Computed values

We ran PBEsol on Mn substituting for Ni in C15 CaNi2 (Fd-3m) (x_Mn = 6.25%) and found that its density of states within about 0.4 eV of the Fermi energy is 0.773 states/eV per atom, its spin polarization near the Fermi level is -4.53 %, its net spin magnetisation per cell is 3.665 Bohr magnetons and its maximum site-projected spin moment is 3.112 Bohr magnetons.
When Pb substituting for Al (site 3 of 3) in Al5PAs4 (I-4m2) (1 out of 25) is calculated with optB88-vdW (remark: doubtful: the moment doesn't fit the electron count, so bands are partly filled on this k-mesh), the theoretical widest band gap in the vicinity of the Fermi level is 1.259 eV and the theoretical HOMO-LUMO gap is 0.000 eV.